| Compound | Symmetry | Theory | Reflectance (450 nm) [%] | Reflectance (550 nm) [%] | Reflectance (633 nm) [%] | Reflectance (650 nm) [%] |
|---|---|---|---|---|---|---|
| CaRh4Sn6 | I-42m | r²SCAN | 53 | 52 | 49 | 49 |
| PtSi$_{2}$ (platinum silicide) | Pnnm, orthorhombic | r²SCAN | 46 | 40 | 36 | 34 |
| intermetallic BaMg$_{11}$Pd | C2/m, monoclinic | r²SCAN | 75 | 77 | 78 | 78 |
| intermetallic Co$_{7}$Pt | Fm-3m, cubic | r²SCAN | 61 | 62 | 63 | 64 |
| Ba2Pd4Zn3Sn | P-4m2 | r²SCAN | 49 | 61 | 63 | 64 |
| CoIrZnGa | F-43m | r²SCAN | 50 | 60 | 65 | 65 |
| U$_{2}$Co$_{21}$B$_{6}$ (uranium cobalt boride) | Fm-3m, cubic | r²SCAN | 54 | 57 | 61 | 61 |
| ErIrGe$_{2}$ (erbium iridium germanide) | Immm, orthorhombic | r²SCAN | 43 | 44 | 41 | 41 |